Simulation summary

r2SCAN meta-GGA gives Si on Hf's site next to a vacancy of O in monoclinic HfO2 in P21/c (charge 0, on the O site with 3 Hf at 2.04 to 2.14 Å) (remark: such values missed their lab check) a defect-induced change in the 1s binding energy of one oxygen atom 5.1 Å from the center of the defect (initial-state model, relative to the perfect crystal) of 0.39 eV.
ωB97M-V//ωB97X-D3(BJ) predicts that gaseous NiCl2(OH2) (name: aquadichloronickel) has a Cl 3p weight in the hole orbital created by vertical ionization of 77 %, a Ni 3d weight in the hole orbital created by vertical ionization of 23 % and a √⟨r²⟩ of the orbital emptied upon vertical ionization of 2.1 Å.
PBEsol on r2SCAN geometries gives Ag on Ti's site in amorphous Ti47N33O20 (mean over sites) (remark: not checked against measurements; a learned potential made the glass; some hops don't start from their lowest state; some hops differ from the host atom's; only 2 sites gave a value; sites were chosen for an easy hop of the host's atom) a ΔQ relative to Ti self-diffusion (ΔEm − Eb, vacancy mechanism, Eb > 0 for attraction) of -0.52 eV.
ωB97X-D3(BJ) predicts that the gas-phase reaction Ru(EtCp)(dmpd) + C6H5OH → Ru(OC6H5)(EtCp) + Hdmpd (second reactant: a molecular model of a phenolic hydroxyl; surface modeled: an oxidised carbon mask, or a resist; Hdmpd: 2,4-dimethyl-1,3-pentadiene, dmpd: 2,4-dimethylpentadienyl) has a new H–C bond length in the second product of 1.10 Å and a Mayer bond index for the H-C bond formed in the second product of 0.96.
BEEF-vdW on rev-vdW-DF2 geometries predicts that an ordered monolayer of the carboxylic acid C12H22O2 (R-COOH → RCOO* + H*, R = undec-10-enyl, H* on a surface anion) on bare α-Al2O3(0001) (3.41 molecules per nm², 2 per cell) (remark: not checked against measurements) has an energy change per molecule on reaction of the gas with the uncoated surface (negative if energy is released) of -2.87 eV.
DFT-LDA predicts that wurtzite AlN co-doped with Ca (16.7% of cation sites) and Ti (16.7% of cation sites) ((0001) film at +2% biaxial strain, one quasi-random Al32Ca8Ti8N48 cell, single domain) (remark: not checked against measurements) has an e33 piezoelectric coefficient of 2.27 C/m2, an e31 piezoelectric coefficient of -0.51 C/m2, an e15 piezoelectric coefficient of -0.20 C/m2 and an e31,f of -1.91 C/m2.
r2SCAN with semicore states predicts that an O atom (bonded to 3 In at 2.06 to 2.08 Å) in amorphous oxide with a metal composition of In:Ga:Zn = 3:1:1 (defect-free, quenched sample 4) (remark: such values missed their lab check; a learned potential made the glass) has a ¹⁷O NMR quadrupolar coupling parameter C_Q of 5.33 MHz.
PBEsol + harmonic transition-state theory on rescaled r2SCAN geometries and vibrations gives H migration by the interstitial mechanism in Ti2N in P42/mnm (no tunneling, in the fastest direction, along [001]) (remark: not checked against measurements; rough, as the barrier is comparable to kT) a log₁₀[D(100 °C)/(m² s⁻¹)] of -6.9, a log₁₀[D(400 °C)/(m² s⁻¹)] of -6.6, a log₁₀[D(800 °C)/(m² s⁻¹)] of -6.4, an activation energy for diffusion from the Arrhenius slope at 400 °C of 0.05 eV and a log₁₀[D₀/(m² s⁻¹)] at 400 °C of -6.2.
r2SCAN meta-GGA gives a dangling bond on an N atom bonded to three Ga, near SiO₂/polar-Al₀.₂₅Ga₀.₇₅N interfaces (1.0 Å into the Al0.25Ga0.75N from interface 2, the N face, (000-1), of Al0.25Ga0.75N against SiO2, total charge +1, reaction: N-H + H on an anion → bare N + H2) (remark: one path at one site in one model; only H's modes are counted; not checked against measurements) a zero-point energy correction to the forward activation energy, with hydrogen of -0.251 eV, a zero-point energy of the transition state minus that of the reactant state, with deuterium of -0.178 eV, a zero-point vibrational energy correction to the reverse activation barrier, ordinary hydrogen (¹H) of -0.058 eV, a zero-point energy correction to the reverse barrier for deuterium of -0.041 eV, a ΔZPE of reaction for H of -0.193 eV and a reaction ZPE change, products minus reactants, with D of -0.137 eV.
optB88-vdW//rev-vdW-DF2 gives the (100) surface of IrSi in Pnma (outer planes as cut: Si/Si/Ir2/Si at depths of 0.0/0.7/1.8/2.8 Å, axes: 5.6 × 3.3 × 6.3 Å) (remark: not checked against measurements) a γ_surf (at mid-range chemical potentials) of 2.30 J/m^2.
HSE06 hybrid DFT predicts that the B_{Si}-V_{Si} complex in Si-I (charge -1, spin 1, about C3v symmetry) has a net unpaired spin on all boron atoms combined of -0.01 electrons and a net unpaired spin on all silicon atoms combined of 2.01 electrons.
scalar-relativistic r2SCAN predicts that a free pair of neutral iridium and platinum atoms (lowest electronic state found) has a HOMO eigenvalue at an interatomic distance of 1 Å of -5.48 eV, a HOMO eigenvalue at an interatomic distance of 1.1 Å of -5.26 eV, a HOMO eigenvalue at an interatomic distance of 1.2 Å of -4.72 eV, a HOMO eigenvalue at an interatomic distance of 1.3 Å of -4.24 eV, a HOMO eigenvalue at an interatomic distance of 1.4 Å of -3.77 eV and a HOMO eigenvalue at an interatomic distance of 1.5 Å of -4.23 eV.
scalar-relativistic MP2 gives an isolated pair of neutral Ga and Sn atoms (lowest electronic state found, relative to the separate atoms) (remark: not checked against measurements) a two-body interaction energy at 2.4 Å separation of -1.951 eV.
ωB97X-D3(BJ) predicts that the reaction of TiI₄ with N₂H₄ to form Ti(NH₂NH)I₃ and HI in the gas phase has a newly formed Ti–N bond distance in product 1 of 1.83 Å, a Mayer bond order of the new Ti-N bond in the first product of 1.54, a Ti Hirshfeld charge (first product) of 0.26 e, a new H–I bond length in the second product of 1.61 Å and a Mayer bond index for the H-I bond formed in the second product of 0.99.
HSE06 hybrid DFT predicts that the Siᵢ defect in rutile F₂Mg (remark: a lower state may be missing; a charge may not be stable; this method missed its lab check) has a lowest stable charge state of -3 e.
ωB97X-D3(BJ) predicts that gaseous BH2 (name: boron dihydride) has a zero-point vibrational energy (ZPVE) of 0.394 eV.
rev-vdW-DF2 gives MoOCl₄(ads) on Si-terminated t-MoSi₂(112) (Mo precoverage = 19.4 nm⁻²) (1.24 nm² cell) (remark: the surface itself rearranges; the layer rearranges into a lower form than its reference; an adsorbed state may be short-lived; it may split as it lands) a d_min(Mo_ads-Mo_surf) of 2.69 Å, a smallest bond length between Cl of the adsorbate and Mo of the surface of 2.38 Å, a smallest bond length between O of the adsorbate and Mo of the surface of 1.98 Å, a longest molybdenum-chlorine bond length in the adsorbate of 2.80 Å and a Mo–O bond distance in the adsorbate of 2.02 Å.
r2SCAN meta-GGA gives N on O's site in amorphous In-Ga-Zn oxide (In:Ga:Zn = 1:4:1) (at an O site originally bonded to Ga at 1.91 Å, Zn at 1.92 Å, In at 2.44 Å) (remark: a learned potential made the glass; not checked against measurements, and a related check on crystals missed; a single hole may be bound too weakly; one site in one model) an effective Hubbard correlation energy U of the defect of 0.26 eV.
LAK on r2SCAN geometries gives β-Ga2O3 (C2/m) with W on 8.33% of the Ga sites (3.2×10²¹ cm⁻³) (periodic array of neutral dopants, site beside 6 O, at the undoped r2SCAN lattice, site symmetry m, no spin-orbit coupling) (remark: not checked against measurements; the conduction band edge is ill-defined) a change in energy on doping of the lowest component of the split majority-spin conduction band edge of -0.431 eV, a spectral weight of the lowest majority-spin level of the split conduction band minimum of 11 %, a doping-induced shift of the second-lowest sublevel of the split conduction band edge (majority spin) of 0.148 eV, a spectral weight of the second-lowest level into which the conduction band edge splits (majority spin) of 57 %, a shift on doping of the third-lowest level into which the conduction band edge splits (majority spin) of 0.324 eV and a spectral weight of the third-lowest level into which the conduction band edge splits (majority spin) of 28 %.
r2SCAN meta-GGA predicts that H_i defect in amorphous In-Ga-Zn oxide, cation ratio In:Ga:Zn = 10:1:1 (mean over sites) (remark: a learned potential made the glass; not checked against measurements) has a lowest one-hop O–O proton transfer barrier, q = +1 of 0.68 eV.
r2SCAN ΔSCF predicts that a Ga atom (with a share of the trapped electrons; neighbours O at 1.82, 1.91, 2.02 and 2.03 Å; nearest metal In at 2.85 Å; 1.67 Å from the defect) at an O vacancy (charge 0; the missing O was bonded to 1 In, 1 Ga and 2 Zn; nearest metals Ga at 1.7 Å, In at 1.8 Å, Zn at 1.9 Å, Zn at 2.8 Å and Zn at 2.9 Å) in amorphous oxide with a metal composition of In:Ga:Zn = 5:1:6 (remark: not checked against measurements; a learned potential made the glass) has a gallium 2p core-level binding energy minus its mean value in the film without defects of -0.38 eV.
B2GP-PLYP-D3(BJ)//ωB97X-D3(BJ) gives the gas-phase dissociative ionization e⁻ + CuCp(NMe3) → CuCp + NMe3⁺ + 2 e⁻ (remark: not checked against measurements) a thermochemical threshold at 0 K of 9.37 eV.
harmonic transition-state theory on optB88-vdW//rev-vdW-DF2 predicts that CNH₂* → CNH* + H* on Ir(111) (remark: the same calculation in rev-vdW-DF2 missed its lab check on barriers) has a log10 k_fwd (s⁻¹) at 200 °C of -1.4, a log10 k_fwd (s⁻¹) at 300 °C of 1.0, a log10 k_fwd (s⁻¹) at 400 °C of 2.6 and a log10 of the reverse rate coefficient in s⁻¹ per surface site at 300 °C, for unit coverages of the reacting species of 2.1.
LDA on r2SCAN+rVV10 geometries predicts that a free-standing (100) film of 6 cation layers cut from polar orthorhombic (Pca21) ZrO2 (polar axis c, 1×2 cell, bare, doped with 2 Y for Zr and 1 O vacancy per 51 Å² cell, dopants in the second cation layer) (remark: the same calculation in r2SCAN+rVV10 missed its lab check; the doped film is only metastable; the doped film is only metastable with the dopants in the middle) has a segregation energy ΔE_seg (zero for Y at the film centre, negative = more stable) of -0.158 eV per Y.